First-principles data

HSE06+D3(BJ) run on WTiS3Te in P3m1 finished: bulk modulus = 65 GPa
MACE-MPA-0 (machine-learned potential) run on MoNbV6 in Amm2 finished: bulk modulus = 191 GPa
DFT-PBEsol run on Ba3Mg2Zn in P4/mmm finished: bulk modulus = 19 GPa
DFT-PBEsol run on Y3BiO4Se2 in Amm2 finished: bulk modulus = 88 GPa
DFT-PBEsol run on Ag2CdSe4 in I41/a finished: bulk modulus = 56 GPa
DFT (LDA) run on Co3TlAl2 in P4/mmm finished: bulk modulus = 183 GPa
PET-OMat-S (machine-learned potential) run on Nb2Co3Rh3 in Fmmm finished: bulk modulus = 217 GPa
PET-MAD-S 1.6+D3(BJ) (machine-learned potential) run on CdRb2Sb2Zn in P-6m2 finished: bulk modulus = 27 GPa
DFT (LDA) run on Ca6O8Sn in Fm-3m finished: bulk modulus = 118 GPa
DFT-PBEsol run on C2GaSiZr4 in P-6m2 finished: bulk modulus = 148 GPa
PET-OMAD-S (machine-learned potential) run on Hg2MgS3 in Immm finished: bulk modulus = 72 GPa
MACE-MPA-0 (machine-learned potential) run on Al2N4ScY in C2/m finished: bulk modulus = 196 GPa
DFT-PBEsol run on NiP2 in Pnnm finished: bulk modulus = 159 GPa
PET-OMAD-S (machine-learned potential) run on Be3CdS7Zn3 in R3m finished: bulk modulus = 79 GPa
DFT-PBEsol run on BCRb in P63/mmc finished: bulk modulus = 122 GPa
DFT-PBEsol run on Hf2CuAs4 in P-4m2 finished: bulk modulus = 122 GPa
PET-MAD-S 1.6 (machine-learned potential) run on CuLaYZn in F-43m finished: bulk modulus = 58 GPa
Stillinger-Weber (force field) run on Cd4SSe3Te2Zn2 in C2 finished: bulk modulus = 55 GPa
DFT-HSE06 run on Cd4LaY in F-43m finished: bulk modulus = 56 GPa
DFT-PBEsol run on GaMgNbOs in F-43m finished: bulk modulus = 183 GPa
PET-OMat-S+D3(BJ) (machine-learned potential) run on As4Ba3Cu2Mg2 in P-3m1 finished: bulk modulus = 52 GPa
DFT-PBEsol run on CoNi2PtTi2Zn2 in C222 finished: bulk modulus = 194 GPa
DFT-PBEsol run on Al2ScPd2 in C2/m finished: bulk modulus = 118 GPa
DFT-PBEsol run on Ge2HfO8Sn in Pmmm finished: bulk modulus = 217 GPa